Calculated properties

Crystal  Case  Theory  Remark  Result
o-Hf0.75Zr0.25O2 (Pca2₁, polar) with 3.12% of O sites vacant and uncompensated  stress-free, single Hf24Zr8O62 special quasirandom structure, lowest-barrier path found without constraints for polarization reversal in 32 formula units  LDA  not checked against measurements; a path that begins at a vacancy wasn't tried  polarization reversal barrier 52.6 meV per formula unit
Pb/1H-MoS2 free-standing monolayer with two adjacent top-face S monovacancies (one Pb atom)  as adsorbed, incident from above  r2SCAN+rVV10  this method missed its lab check  z (mid-plane of the sheet = 0) 2.45 Å
gas-phase reaction Hf(CH3O)3Cp + B(OH)(OSiH3)2 → Hf(OB(OSiH3)2)(CH3O)3 + CpH  second reactant: a molecular model of boron's hydroxyl; surface modeled: silica  transition-state theory with Eckart tunneling on PBE0-D3(BJ)//ωB97X-D3(BJ)  not checked against measurements; another of the model's groups binds in the highest saddle, which may lie too low; part of the path wasn't followed, so the barrier may be higher  log₁₀ of the second-order rate constant (cm³ molecule⁻¹ s⁻¹) in the infinite-pressure limit at 100 °C -22.9; log₁₀ of the second-order rate constant (cm³ molecule⁻¹ s⁻¹) in the infinite-pressure limit at 200 °C -21.7; log₁₀ of the second-order rate constant (cm³ molecule⁻¹ s⁻¹) in the infinite-pressure limit at 300 °C -20.9; log₁₀ of the second-order rate constant (cm³ molecule⁻¹ s⁻¹) in the infinite-pressure limit at 400 °C -20.2
Σ3 (111)[1-10] symmetric tilt grain boundary (coherent twin) in fcc Au  -  r2SCAN  this method missed its lab check  grain boundary energy per unit area 0.016 J/m2; excess volume per area, ΔV/A 0.02 Å
reaction Rh(acac)(CO)2* → Rh(CH3C(O)CC(CH3)O)(CO)2* + H* on Al/Rh-terminated RhAl(110)  acac: acetylacetonate  optB88-vdW//rev-vdW-DF2  the same calculation in rev-vdW-DF2 missed its lab check; further bonds break past the saddle  intrinsic activation energy of the surface step, from the adsorbed reactant 0.29 eV; TS energy vs. gas-phase reactant -2.41 eV
Ir thermal ALD (Ir(EtCp)(CHD)/purge/O2/purge) on Ir(111)  doses: 10 Pa for 2 s then 100 Pa for 10 s, with 5 s purges, chd: 1,3-cyclohexadiene  a mean-field microkinetic model on optB88-vdW//rev-vdW-DF2 (worse than guessing on published processes)  this model missed its lab check; the model has no sink for the precursor's carbon, so any that stays limits growth; self-limited growth  net number of Ir atoms deposited per unit area per cycle at 300 °C 1.2 atoms/nm²
model native oxide of W: a-WO3, 4.1 OH nm⁻²  reaction Hf(NMe2)4 → Hf(NMe2)3* + NMe2* (Hf(NMe2)4 = tetrakis(dimethylamido)hafnium), 1.46 nm² supercell  r2SCAN+rVV10  one patch of a glass that a learned potential made  Hf–O separation at the saddle point for the bond that forms 2.08 Å; N–W separation at the saddle point for the bond that forms 2.04 Å; dTS(Hf–N) of the bond cleaved in the reaction 2.93 Å; TS imaginary frequency (lower bound) 23 cm-1
the reaction W(N(CH3)2)* + H* → W* + HN(CH3)2* on W(110)  -  RPBE//rev-vdW-DF2  this method puts whole depositions too far uphill  ΔE_rxn (species adsorbed separately) 0.43 eV